Q: What does HSE06 on r²SCAN geometries give for an O atom (bonded to 2 In and 1 Ga; 3.89 Å from the defect) at an O vacancy (charge +2; the missing O was bonded to 3 In; nearest metals In at 2.3 Å, In at 2.5 Å, In at 2.7 Å, Ga at 3.2 Å and Ga at 3.6 Å) in reduced-density amorphous InGaZnO₄ (ρ = 4.75 g cm⁻³) (remark: such values missed their lab check; a learned potential made the glass)?
A: The quadrupole coupling C_Q of ¹⁷O is 4.91 MHz.

Q: What does DFT-r2SCAN give for an O atom (bonded to 3 In and 1 Ga; 3.72 Å from the defect) at interstitial H (charge -1; as a hydroxyl; nearest metals In at 2.5 Å, In at 2.7 Å, In at 2.7 Å, In at 2.7 Å and In at 2.8 Å) in a-In-Ga-O (cation ratio In:Ga = 3:1) (remark: such values missed their lab check; a learned potential made the glass; it may ionize in a larger cell; metals trap two of the electrons, and in HSE06 such forms are almost never as stable as charge +1)?
A: The quadrupole coupling C_Q of ¹⁷O is 2.47 MHz and the field-gradient asymmetry η is 0.36.

Task: estimate the LAK on r²SCAN geometries result for an O atom (bonded to 1 In, 1 Ga and 2 Zn; 2.55 Å from the defect) at an O vacancy (charge 0; the missing O was bonded to 1 In, 1 Ga and 2 Zn; nearest metals Zn at 1.6 Å, Zn at 1.7 Å, In at 2.1 Å, Ga at 2.9 Å and Ga at 3.7 Å) in a-InGaZnO (In:Ga:Zn = 1:1:2) (remark: such values missed their lab check; a learned potential made the glass; includes a lasting rearrangement of the glass; the sign means little, as η is near 1).
Answer: quadrupole coupling C_Q of ¹⁷O -2.12 MHz